Simulation summary

crystal  space group  case  theory  result  expt.
Sn3SSeTe  P3m1  -  DFT (PBEsol)  crystallographic density Dx 6.127 g cm⁻³; nearest-neighbor distance averaged over all atoms 2.959 Å; cell parameter a 4.248 Å; lattice parameter c 10.31 Å; mean distance between the Sn site and its first-shell neighbors 2.975 Å  -
GeTiCSn  R3m, #160  -  rev-vdW-DF2  crystallographic density Dx 5.425 g cm⁻³; nearest-neighbor distance averaged over all atoms 2.242 Å; cell parameter a 3.222 Å; lattice parameter c 25.65 Å; Ti-site bond length averaged over the 3 nearest neighbours 1.985 Å  -
Zn3P2  Ia-3, #206  +2% isotropic strain within the (001) plane  DFT (PBE)  crystallographic density Dx 4.464 g cm⁻³; nearest-neighbor distance averaged over all atoms 2.390 Å; shortest Zn–neighbor distance in the first coordination shell 2.371 Å; longest center-to-vertex distance in the Zn coordination polyhedron 2.760 Å; out-of-plane strain ε⊥ for the (001) orientation -1.929 %  unstrained Zn3P2 (P42/nmc): density = 4.54 g/cm³ (300 K, X-ray)
ZnSO4  I-4, #82  -  DFT (PBEsol)  crystallographic density Dx 2.948 g cm⁻³; nearest-neighbor distance averaged over all atoms 1.560 Å; cell parameter a 4.927 Å; lattice parameter c 7.493 Å; Zn-site bond length averaged over the 4 nearest neighbours 1.939 Å  ZnSO4 (Pnma): density = 3.8 g/cm³
21R-SiC  R3m, #160  -  DFT (PBEsol)  crystallographic density Dx 3.216 g cm⁻³; nearest-neighbor distance averaged over all atoms 1.886 Å; cell parameter a 3.081 Å; lattice parameter c 52.89 Å; minimum distance from Si to any other atom 1.886 Å  a = 3.073, c = 52.78 Å (21R, 300 K); SiC (carborundum): density = 3.17 g/cm³
CaIn2SiGe  I4mm  -  DFT (PBEsol)  crystallographic density Dx 5.232 g cm⁻³; nearest-neighbor distance averaged over all atoms 2.765 Å; cell parameter a 4.302 Å; lattice parameter c 12.70 Å; Ca-site bond length averaged over the 8 nearest neighbours 3.271 Å  -
beta-NiZn  Pm-3m  -  DFT (PBEsol)  crystallographic density Dx 8.995 g cm⁻³; nearest-neighbor distance averaged over all atoms 2.459 Å; cell parameter a 2.840 Å; Ni-site bond length averaged over the 8 nearest neighbours 2.459 Å  a = 2.91 Å (CsCl type)
orthorhombic-II ZrO2  -  -  DFT (PBEsol)  crystallographic density Dx 6.858 g cm⁻³; nearest-neighbor distance averaged over all atoms 2.144 Å; cell parameter a 5.553 Å; b 3.320 Å; lattice parameter c 6.473 Å; mean distance between the O site and its first-shell neighbors 2.355 Å  ZrO2 (monoclinic, P21/c): density = 5.83 g/cm³
Mn3CoO4  R-3m, #166  -  DFT (PBEsol)  crystallographic density Dx 6.071 g cm⁻³; nearest-neighbor distance averaged over all atoms 2.128 Å; cell parameter a 3.085 Å; lattice parameter c 28.66 Å; Co-site bond length averaged over the 6 nearest neighbours 2.108 Å  -
Hg4S2SeTe  P3m1, #156  P3m1 ordering, 10% unlike pairs  DFT (PBE)  crystallographic density Dx 7.338 g cm⁻³; nearest-neighbor distance averaged over all atoms 2.657 Å; cell parameter a 4.404 Å; lattice parameter c 28.92 Å  -
TaWCo6  Fm-3m, #225  -  r2SCAN meta-GGA  crystallographic density Dx 13.00 g cm⁻³; nearest-neighbor distance averaged over all atoms 2.531 Å; cell parameter a 7.160 Å; W-site bond length averaged over the 12 nearest neighbours 2.531 Å  -
ordered Sc0.5Al0.5N  P-6m2, #187  -  DFT (PBE)  crystallographic density Dx 3.479 g cm⁻³; nearest-neighbor distance averaged over all atoms 2.047 Å; cell parameter a 3.545 Å; lattice parameter c 4.384 Å; Sc-site bond length averaged over the 3 nearest neighbours 2.047 Å  -